Calculated properties

PET-OMat-S (machine-learned potential) predicts that TaWGe (P-62m) has an energy of formation of -0.12 eV per atom.

DFT-PBEsol gives hexagonal BaSrNH (P6_3mc, No. 186) an energy of formation of -0.45 eV per atom.

DFT-HSE06 gives tetragonal Ti3WRu3Co (P4mm, No. 99) (remark: doubtful: it includes the strain energy of another functional's geometry) an energy of formation of -0.66 eV per atom.

DFT-r2SCAN gives Mg2AlBiO6 (R3) an energy of formation of -2.37 eV per atom.

SevenNet-0 (machine-learned potential) gives tetragonal Zr2PdSi2 (P4/mbm, No. 127) an energy of formation of -0.93 eV per atom.

MS1 gives Mg2Pb2SSe3 (P3m1) an energy of formation of -0.84 eV per atom.

DFT-PBEsol predicts that tetragonal Rh4Zn3Sb (I4/mmm, No. 139) has an energy of formation of -0.46 eV per atom.

PET-OMAD-S (machine-learned potential) predicts that NbTaIr6 (P-6m2) has an energy of formation of -0.66 eV per atom.

PET-MAD-S 1.6 (machine-learned potential) predicts that tetragonal ScTa2Ga4 (I4/mmm, No. 139) has an energy of formation of -0.45 eV per atom.

SCAN predicts that BeGePSb (Cc) (remark: doubtful: it includes the strain energy of another functional's geometry) has an energy of formation of -0.12 eV per atom.

SOGGA11 gives monoclinic B8AsP3Sb4 (C2, No. 5) (remark: doubtful: it includes the strain energy of another functional's geometry) an energy of formation of 0.05 eV per atom.

DFT-HSE06 gives monoclinic HfZrPtS6 (Cm, No. 8) (remark: doubtful: it includes the strain energy of another functional's geometry) an energy of formation of -1.24 eV per atom.

DFT-PBEsol gives tetragonal Ag4Ru5 (I4/mmm, No. 139) an energy of formation of 0.19 eV per atom.

DFT-HSE06 predicts that cubic CrCu3 (Pm-3m, No. 221) (remark: not the ground state; doubtful: it includes the strain energy of another functional's geometry) has an energy of formation of 0.11 eV per atom.

DFT-PBEsol gives rhombohedral Zr2VCr2N5 (R3m, No. 160) an energy of formation of -1.20 eV per atom.

DFT (LDA) gives monoclinic SrCF (C2/m, No. 12) an energy of formation of -2.04 eV per atom.